| Formula | Symmetry | System | Theory | Result |
|---|---|---|---|---|
| AlN | P63mc | ordered alloy with Fe on 1 of 8 Al sites, wurtzite structure, neutral Al7FeN8 cell of symmetry P3m1, in shear on (10-10) along [-12-10], other stresses relaxed | DFT (r2SCAN) | true shear stress at a shear strain of 1.4% 1.73 GPa; true shear stress at a shear strain of 3.5% 4.26 GPa; true shear stress at a shear strain of 7% 8.27 GPa; true shear stress at a shear strain of 10.5% 11.8 GPa; true shear stress at a shear strain of 14% 14.7 GPa; true shear stress at a shear strain of 17.5% 16.9 GPa |
| elemental silicon | Fd-3m, No. 227 | under a constant hydrostatic pressure of 4 GPa, in shear on (111) along [11-2], other stresses relaxed, stress and strain counted from the hydrostatic state | DFT (r2SCAN) | true shear stress at a shear strain of 21% 7.88 GPa; true shear stress at a shear strain of 24.5% 8.21 GPa; true shear stress at a shear strain of 28% 8.52 GPa; true shear stress at a shear strain of 31.5% 8.54 GPa; true shear stress at a shear strain of 35% 8.53 GPa; true shear stress at a shear strain of 38.5% 8.42 GPa |